Simulation summary

dissociation of adsorbed CH3CH(CH3)OH into adsorbed CH3CH(CH2)OH and H on CO-precovered Ir(111) (7.8 CO per nm²), in-plane cell area 1.03 nm² by harmonic transition-state theory on rev-vdW-DF2 (remark: this method missed its lab check on clean surfaces' barriers; the layer rearranges into a higher form than its reference, and a lower one may exist; may be too fast, as any rise to the separated fragments isn't counted) -> log10 of the forward rate constant in s⁻¹ at 200 °C 2.4, log10 of the forward rate constant in s⁻¹ at 300 °C 4.1, log10 of the forward rate constant in s⁻¹ at 400 °C 5.3, log10 of the unblocked reaction probability per gas-surface encounter at 300 °C (no blocking by the layer) -9.6
*SiHF3 → *SiHF2 + *F over Rh(100) by harmonic transition-state theory on optB88-vdW//rev-vdW-DF2 (remark: the same calculation in rev-vdW-DF2 missed its lab check on barriers; it probably has a faster way to split; DFT didn't follow the whole path) -> log10 of the forward rate constant in s⁻¹ at 200 °C 4.5, log10 of the forward rate constant in s⁻¹ at 300 °C 5.8, log10 of the forward rate constant in s⁻¹ at 400 °C 6.7, log10 of the reverse rate constant in s⁻¹ at 300 °C, per site at unit coverages 9.6, log10 of the reactive sticking probability at 300 °C -7.0